trigonal NbRh6W (P-3m1, no. 164) / PBEsol / DOS near E_F (about ±0.4 eV): 0.646 states/eV per atom
triclinic In3S4Sb2Sc3 (P-1, no. 2) / PBEsol / DOS near E_F (about ±0.4 eV): 0.238 states/eV per atom
cubic Br3CoCs (Pm-3m, no. 221) / HLE17 (remark: not the ground state) / DOS near E_F (about ±0.4 eV): 1.142 states/eV per atom / spin polarisation of the electronic states near the Fermi level: -56.69 % / highest spin magnetic moment among all atomic sites: 2.362 Bohr magnetons
tetragonal AlFe3Pt12 (P4/mmm, no. 123), under biaxial strain of +2.25% in the (001) plane / r2SCAN / DOS near E_F (about ±0.4 eV): 0.673 states/eV per atom / spin polarisation of the electronic states near the Fermi level: -3.85 % / highest spin magnetic moment among all atomic sites: 3.566 Bohr magnetons
triclinic Nb4Ni9Ti2 (P-1, no. 2) / HSE12s / DOS near E_F (about ±0.4 eV): 0.674 states/eV per atom
orthorhombic ordered Sr0.5Ca0.5RhIn4 (Pmm2, no. 25) / optB88-vdW / DOS near E_F (about ±0.4 eV): 0.301 states/eV per atom
triclinic C18H12N2Se2 (P-1, no. 2), at p = 6 GPa / rVV10 / DOS near E_F (about ±0.4 eV): 0.056 states/eV per atom
Ca2In (Pnma) / r2SCAN / DOS near E_F (about ±0.4 eV): 0.727 states/eV per atom
orthorhombic Nb6PbS16 (Amm2, no. 38), at p = 2 GPa / GFN1-xTB (tight binding) (remark: doubtful: it relaxed to a cell whose proportions differ from the given one's by over 8%) / DOS near E_F (about ±0.4 eV): 0.754 states/eV per atom
orthorhombic TiY5Zn6 (Immm, no. 71) / r2SCAN / DOS near E_F (about ±0.4 eV): 0.785 states/eV per atom / isotropic shear modulus μ (Hill approximation): 38.69 GPa / Young's modulus E in the Hill approximation: 98.18 GPa / isotropic Poisson ratio (VRH): 0.269 / longitudinal sound speed in the polycrystalline material: 4.599 km s⁻¹ / shear sound speed (polycrystalline): 2.586 km s⁻¹
orthorhombic BaCoFeP2 (F222, no. 22) / HSE06 / DOS near E_F (about ±0.4 eV): 0.292 states/eV per atom
orthorhombic AuCu6Ni2Sn3 (Imm2, no. 44), at p = 20 GPa / r2SCAN / DOS near E_F (about ±0.4 eV): 0.346 states/eV per atom
monoclinic TaV4Zr (Cm, no. 8) / HSE06 / DOS near E_F (about ±0.4 eV): 0.959 states/eV per atom
monoclinic Ag5V (P2/m, no. 10) / PBEsol / DOS near E_F (about ±0.4 eV): 0.630 states/eV per atom / highest spin magnetic moment among all atomic sites: 2.511 Bohr magnetons
LaIrSbO6 (P-31c) / MS1 / DOS near E_F (about ±0.4 eV): 0.439 states/eV per atom / spin polarisation of the electronic states near the Fermi level: -58.12 % / highest spin magnetic moment among all atomic sites: 0.658 Bohr magnetons
orthorhombic ordered MgPt2Al0.5Ga1.5 (Pmm2, no. 25) / PBEsol / DOS near E_F (about ±0.4 eV): 0.338 states/eV per atom / ΔE vs. Fmm2 order: 0.176 meV/atom
monoclinic Sn2TaTe8Zr (P2/m, no. 10) / LDA / DOS near E_F (about ±0.4 eV): 0.496 states/eV per atom
Au3CuSn3 (R-3) / rev-vdW-DF2 / DOS near E_F (about ±0.4 eV): 0.349 states/eV per atom
monoclinic Hf3N7Ta4 (C2/m, no. 12) / PBEsol / DOS near E_F (about ±0.4 eV): 0.302 states/eV per atom / isotropic shear modulus μ (Hill approximation): 136.5 GPa / Young's modulus E in the Hill approximation: 356.3 GPa / isotropic Poisson ratio (VRH): 0.305 / longitudinal sound speed in the polycrystalline material: 5.738 km s⁻¹ / shear sound speed (polycrystalline): 3.040 km s⁻¹
orthorhombic Ni2SeTeY7 (Imm2, no. 44), under uniaxial strain of +1% in the [001] direction, other dimensions fixed / r2SCAN (remark: doubtful: the average over energy may be far from the value at the Fermi level itself, and can even change the other way) / DOS near E_F (about ±0.4 eV): 0.833 states/eV per atom
hexagonal C2Mn3Zn (P6_3/mmc, no. 194), magnetic ordering: ferromagnetic / LDA / DOS near E_F (about ±0.4 eV): 0.693 states/eV per atom / spin polarisation of the electronic states near the Fermi level: -2.08 % / highest spin magnetic moment among all atomic sites: 1.845 Bohr magnetons
monoclinic CN5Zr6 (C2/m, no. 12), +2% strain applied along the [010] axis / r2SCAN / DOS near E_F (about ±0.4 eV): 0.278 states/eV per atom / elastic strain energy: 5.792 meV/atom / uniaxial stress (tension positive): 7.527 GPa
Sc4Pd4Cu4Ga2AlIn (I-42m) / r2SCAN / DOS near E_F (about ±0.4 eV): 0.472 states/eV per atom
tetragonal Ba3Co2O6 (I4/mmm, no. 139) / PBEsol (remark: doubtful: two programs disagree under PBEsol) / DOS near E_F (about ±0.4 eV): 0.647 states/eV per atom
tetragonal Cd2La5Sn (I4/mcm, no. 140), under biaxial strain of -2.4% in the (001) plane / r2SCAN+D3(BJ)-ATM+SOC / DOS near E_F (about ±0.4 eV): 1.245 states/eV per atom
tetragonal PuSi3 (P4/mmm, no. 123) / PBEsol / DOS near E_F (about ±0.4 eV): 0.925 states/eV per atom / highest spin magnetic moment among all atomic sites: 4.116 Bohr magnetons
cubic ordered Ta0.5Nb0.5W0.5Mo0.5 (P-43m, no. 215) / r2SCAN / DOS near E_F (about ±0.4 eV): 0.707 states/eV per atom / ΔE vs. F-43m order: -2.339 meV/atom
TaMo3S7Se (P3m1) / GFN1-xTB (tight binding) (remark: doubtful: it relaxed to a cell whose proportions differ from the given one's by over 8%) / DOS near E_F (about ±0.4 eV): 0.215 states/eV per atom
In6C3N2 (R-3m) / PBEsol / DOS near E_F (about ±0.4 eV): 0.115 states/eV per atom / isotropic shear modulus μ (Hill approximation): 49.55 GPa / Young's modulus E in the Hill approximation: 129.6 GPa / elastic stiffness c11: 189.7 GPa / elastic stiffness c12: 100.1 GPa / elastic stiffness c13: 63.08 GPa
trigonal NbS3Se5W3 (P3m1, no. 156), at p = 1 GPa / r2SCAN+D3(BJ) / DOS near E_F (about ±0.4 eV): 0.214 states/eV per atom
rhombohedral BC3Ga4V8 (R3m, no. 160), under biaxial strain of +1.6% in the (0001) plane, other dimensions fixed / v2-sregTM / DOS near E_F (about ±0.4 eV): 0.562 states/eV per atom
trigonal Al2La3O9Ti (P-3m1, no. 164), under biaxial strain of +3% in the (11-20) plane / OFR2 / DOS near E_F (about ±0.4 eV): 0.173 states/eV per atom / spin polarisation of the electronic states near the Fermi level: 60.72 % / highest spin magnetic moment among all atomic sites: 0.685 Bohr magnetons